First-principles data

| Formula | System | Functional | Remark | Result |
|---|---|---|---|---|
| amorphous InGaZnO₄ generated with a cooling rate of 270 K/ps | O atom (of a hydroxyl; neighbours Ga at 1.92 Å (which has 4 O), Zn at 2.17 Å (4 O), In at 2.19 Å (6 O); H at 0.989 Å; 0.99 Å from the defect) at interstitial H (charge +1; as a hydroxyl; nearest metals Ga at 2.4 Å, Zn at 2.6 Å, Ga at 2.6 Å, In at 2.7 Å and In at 2.7 Å), convolved with a 1 eV broadening function, energies calibrated on the observed peak of ZnO | r2SCAN with half a core hole | such values missed their lab check; a learned potential made the glass | leading-edge position of the O K-edge XAS at σ_abs = 0.25 Mb 534.09 eV; center of gravity of the O K-edge absorption from 528 to 548 eV 540.62 eV; O K-edge XAS peak position (1st of 3 peaks) 536.8 eV; position of the 2nd of 3 oxygen K-edge absorption peaks 540.7 eV; position of the 3rd of 3 oxygen K-edge X-ray absorption peaks 545.6 eV |
| amorphous oxide with a metal composition of In:Ga:Zn = 2:3:1 | mean spectrum of 8 random O atoms, non-defective cell, melt-quench realization 4, spectrum broadened by 1 eV, photon energies calibrated using the experimental ZnO peak | r2SCAN with a full core hole | such values missed their lab check; a learned potential made the glass | leading-edge position of the O K-edge XAS at σ_abs = 0.25 Mb 532.13 eV; center of gravity of the O K-edge absorption from 528 to 548 eV 538.58 eV; O K-edge XAS peak position (1st of 2 peaks) 533.7 eV; position of the 2nd of 2 oxygen K-edge absorption peaks 536.5 eV |